Computed values

formula	space group	system	method	remark	result
Au	Fm-3m	unsupported 1.75-nm-thick nanosheet with (110) faces, made, 12 atomic layers, 300 K, current along [001]	PBEsol + non-self-consistent spin-orbit coupling on rescaled r2SCAN geometries	not checked against measurements	ballistic conductance per width 15.7 G₀/nm; ballistic conductance per cross-sectional area 0.704 ×10¹⁵ S/m²; ratio to the bulk's ballistic conductance per area 0.796; ratio to the bulk's conductivity (at the same constant relaxation time) 0.648
MoP	P-6m2	free-standing 1.11 nm thick (0001) film, 7 atomic layers, both faces Mo-terminated, with 5.5 H atoms/nm² adsorbed in an ordered layer on the top face, 300 K, current along [11-20]	RPBE on rescaled r2SCAN geometries	not checked against measurements	ballistic conductance per width (Fermi level shifted by -0.2 eV) 9.29 G₀/nm; ballistic conductance per width (Fermi level shifted by -0.1 eV) 9.32 G₀/nm; ballistic conductance per width (Fermi level shifted by +0.1 eV) 8.17 G₀/nm; ballistic conductance per width (Fermi level shifted by +0.2 eV) 7.04 G₀/nm
AlIr	Pm-3m	unsupported 0.64-nm-thick nanosheet with (110) faces, made, 3 atomic layers, with 7.9 F atoms/nm² adsorbed in an ordered layer on the top face, 300 K, current along [1-10]	PBEsol on rescaled r2SCAN geometries	not checked against measurements	ballistic conductance per width (Fermi level shifted by -0.2 eV) 4.82 G₀/nm; ballistic conductance per width (Fermi level shifted by -0.1 eV) 4.40 G₀/nm; ballistic conductance per width (Fermi level shifted by +0.1 eV) 3.04 G₀/nm; ballistic conductance per width (Fermi level shifted by +0.2 eV) 2.81 G₀/nm
Rh	Fm-3m	unsupported 1.1-nm-thick nanosheet with (111) faces, made, 5 atomic layers, with 8 O atoms/nm² adsorbed in an ordered layer on the top face, 300 K, current along [10-1]	DFT-r2SCAN	not checked against measurements; magnetic here, unlike the bulk, perhaps spuriously; functionals differ widely on its moments	ballistic conductance per width 21.4 G₀/nm; ballistic conductance per cross-sectional area 1.51 ×10¹⁵ S/m²; ratio to the bulk's ballistic conductance per area 0.654; ratio to the bulk's conductivity (at the same constant relaxation time) 0.452; share of the ballistic conductance in the majority spin channel 49 %; ratio to the clean film's ballistic conductance (along the same crystal direction) 0.854